Computed values

* tetragonal VLaO$_{4}$ (I4$_{1}$/amd, tetragonal): HSE06 calculated minimum direct band gap 4.61 eV
* GaHoO$_{3}$ (Pnma, orthorhombic): r2SCAN+U density 8.66 g/cm^3, energy relative to the most stable decomposition products 27 meV atom⁻¹
* ordered Hg$_{0.25}$Zn$_{0.75}$S (P$\bar{4}$3m, cubic): HSE06 with spin-orbit coupling where it matters, averaged at 300 K, over all directions average effective mass of holes with the HSE06 hybrid functional 1.00 m0
* L10 PtMn, (101) facet: r²SCAN meta-GGA (r2SCAN) adsorption energy for *O 0.25 eV
* Sr4Mo3O10 (I4/mmm), (001) surface: r²SCAN work function φ 1.6 eV
* Ca$_{4}$GeSiO$_{8}$ (F$\bar{4}$3m, cubic), (310) facet: r²SCAN (remark: perhaps lowered by a distortion) surface energy per unit area 1.0 J/m^2
* luberoite (Pt$_{5}$Se$_{4}$): r²SCAN density 12.69 g/cm^3, energy relative to the most stable decomposition products -39 meV atom⁻¹, cohesive energy of the solid 4.65 eV atom⁻¹, DOS(E$_{F}$) 0.31 per eV per atom; vs expt.: density = 12.98 g/cm³ (X-ray density, X-ray diffraction)
* Rb$_{3}$S$_{2}$H (P2$_{1}$/c, monoclinic): r2SCAN+rVV10 formation energy -1.0 eV atom⁻¹
* InB3O6 (P63mc): DD-r2SCANH with spin-orbit coupling excess of the smallest direct bandgap over the fundamental bandgap at the DD-r2SCANH level 0.12 eV
* Cd$_{2}$Hg$_{2}$MgTe$_{5}$ (I$\bar{4}$m2, tetragonal): HSE06 calculated band gap 1.1 eV
* HgRbAs (P6$_{3}$/mmc, hexagonal): r²SCAN density 6.18 g/cm^3, energy relative to the most stable decomposition products -31 meV atom⁻¹, cohesive energy of the solid 1.81 eV atom⁻¹, DOS(E$_{F}$) 0.04 per eV per atom
* CdDy$_{2}$Te$_{4}$ (Fd$\bar{3}$m, cubic): r²SCAN atomic volume 36 A^3/atom
* Cr$_{2}$Hf$_{2}$C$_{3}$ (C2/m, monoclinic), (31$\bar{1}$) facet: r²SCAN surface energy per unit area 1.9 J/m^2
* Bi$_{2}$O$_{6}$S (C2/c, monoclinic): r²SCAN incompressibility 92 GPa
* BiSc$_{2}$Se (R$\bar{3}$m, rhombohedral): r2SCAN+rVV10 incompressibility 76 GPa
* WThSi$_{2}$ (Pnma, orthorhombic), (011) facet: LDA work function φ 3.5 eV